Computed values

Task: estimate the GGA-PBEsol result for MgCd3SeTe3 in Pmm2 (-1% [010] uniaxial strain) (remark: doubtful).
Answer: mean high-frequency relative permittivity 7.784 and long-wavelength index of refraction (isotropic average) 2.790

Task: estimate the PET-MAD-S 1.6 (machine-learned potential) result for LiHg2BSe4 in I-4 (biaxially strained by +3% in the (001) plane, cell otherwise fixed) (remark: without LO-TO splitting).
Answer: highest-frequency Γ mode without LO–TO splitting 506 1/cm

Task: estimate the DFT-LDA result for MoRuAu in I4mm.
Answer: volume per atom 15.1 Å3/atom

Task: estimate the BLYP result for YNi2Ga in R-3m.
Answer: D(E) averaged from about 0.2 eV below to about 0.2 eV above EF 0.615 states/eV per atom and ⟨vF⟩ 4.908 10⁵ m/s

Q: What does MS1 give for Cs2TiIBr4Cl in I4mm?
A: The mh* (harmonic average over directions) is 1.070 mₑ.

Q: What does SCAN give for MnHfO3 in R-3?
A: The largest local spin magnetic moment μ_spin is 4.529 μB.

Q: What does HISS give for NbSn2 in I4/mmm?
A: The D(E) averaged from about 0.2 eV below to about 0.2 eV above EF is 0.310 states/eV per atom and the ⟨vF⟩ is 7.217 10⁵ m/s.

Task: estimate the PET-OMAD-S (machine-learned potential) result for YScIn2N4 in P4mm.
Answer: B0 167 GPa

Task: estimate the HSE12 result for Pt2Ag in P-3m1.
Answer: theoretical energy gap 0.00 eV

Q: What does rVV10 give for SnMo4S3Se7 in P3m1?
A: The B0 is 45 GPa.

Q: What does TPSS give for PbTaO3 in Pm-3m?
A: The volume per atom is 13.4 Å3/atom.

Task: estimate the r2SCAN meta-GGA result for chalcopyrite copper gallium ditelluride (under uniaxial strain of +1.5% in the [001] direction, other dimensions fixed).
Answer: lowest zone-centre optic mode frequency (negative when imaginary) 60.76 1/cm

Task: estimate the HSE06 hybrid DFT result for CoCrO3 in R-3.
Answer: formation enthalpy -1.82 eV atom⁻¹

Q: What does PET-OMat-S (machine-learned potential) give for BaAlSn in P-6m2 (remark: without LO-TO splitting)?
A: The highest-frequency Γ mode without LO–TO splitting is 296 1/cm.

Task: estimate the PET-MAD-S 1.6 (machine-learned potential) result for Sr2Ca2Bi2S in I4/mmm (remark: without LO-TO splitting).
Answer: highest-frequency Γ mode without LO–TO splitting 380 1/cm

Q: What does r2SCAN+D3(BJ)-ATM+SOC give for Hf2GeN4 in I-42d (under uniaxial strain of +2.4% in the [001] direction, other dimensions fixed)?
A: The strain energy per atom is 6.359 meV per atom and the uniaxial stress σ (positive in tension) is 6.412 GPa.